Calculated properties

With r2SCAN meta-GGA, we obtain for MgRh3Sc2 (No. 123) an unscreened plasma energy ħω_pl of 4.9 eV, an rms Fermi velocity √⟨v_F²⟩ of 0.69 ×10⁶ m/s, a ħω_ln of 19 meV, a λ-weighted rms phonon frequency √⟨ω²⟩ of 23 meV, a λ⟨ω²⟩ of 60 meV² and a median phonon energy weighted by α²F(ω)/ω of 18 meV.